First-principles data

At the DFT-r2SCAN level, cubic W5V3 in Im-3m, #229 shows a N(E) within ~0.2 eV of E_F of 0.563 states/eV per atom.
At the HSEsol level, hexagonal Al4Ti5 in P63/mcm, #193 shows a N(E) within ~0.4 eV of E_F of 0.506 states/eV per atom.
According to DFT-HSE06, tetragonal NiSr3N2O in P4/mmm, #123 has a maximum site-projected spin moment of 1.214 μ_B.
At the DFT-PBEsol level, tetragonal Ni3Pd2PtCo4 in P4mm, #99 shows a bulk elastic modulus of 229 GPa.
According to r2SCAN+D3(BJ), cesium silver bismuth bromide double perovskite has a theoretical band gap E_g of 1.61 eV. In experiments on it, the band gap is 1.95 eV (double perovskite, single crystal, indirect).
According to EV93, orthorhombic C4H10N2O4 in P212121, #19 (-1% biaxial strain in the (001) plane) has a conduction-band effective mass of 3.40 m0.
At the r2SCAN+D3(BJ) level, triclinic C3H6N8 in P-1, #2 (at 1 GPa) shows an a-axis length of 6.068 Å, a b lattice parameter of 6.888 Å, a lattice constant c of 7.820 Å, a volumetric mass density of 1.884 g/cc, a mean distance to the closest neighbouring atom of 1.165 Å and a shortest C nearest-neighbour distance of 1.305 Å.
At the DFT-PBEsol level, cubic lutetium bismuthide in Pm-3m, #221 shows a N(E) within ~0.2 eV of E_F of 0.920 states/eV per atom.